B_i in amorphous TaB2, relaxed from the largest voids, mean over sites; r2SCAN meta-GGA (remark: a learned potential made the glass); Bader charge of B (at rest): -0.52 e; Bader volume of B (at rest): 8.2 Å³; magnetic moment of B (at rest): 0 μB; distance from B to its nearest atom (at rest): 1.71 Å
iridium oxide IrO2 in P42/mnm, tetragonal, boron trapped by the iridium vacancy, B next to 3 O; r2SCAN meta-GGA; Bader charge of B: 2.39 e; Bader volume of B: 1.6 Å³
tantalum silicide TaSi2 in P6222, hexagonal, boron interstitial (B(i)), most stable site, B next to 4 Si and 4 Ta; r2SCAN meta-GGA; Bader charge of B: -2.18 e; Bader volume of B: 12.8 Å³
h-BN, boron–vacancy complex (B(N)–V(N)), at the measured lattice, charge +1; r2SCAN meta-GGA (remark: leaves out electrons in basins with no nucleus); Bader charge of B (one atom 0.8 Å from the defect's centre): 0.52 e; Bader charge of B (one atom 1.2 Å from the defect's centre): 0.49 e; Bader charge of B (one atom 2.0 Å from the defect's centre): 2.01 e; Bader charge of B (one atom 2.1 Å from the defect's centre): 1.43 e; Bader charge of N (one atom 2.2 Å from the defect's centre): -2.16 e; Bader charge of N (one atom 2.3 Å from the defect's centre): -2.20 e
4H-SiC, boron–chlorine complex (B(Si)–Cl(C)), 4H polytype, charge 0, on the C site with 4 Si at 1.88 to 1.90 Å and the Si site with 4 C at 1.88 to 1.89 Å, atom: B with 3 C at 1.64 to 1.65 Å, part of the defect; r2SCAN meta-GGA; Bader charge of B (ground state): 1.79 e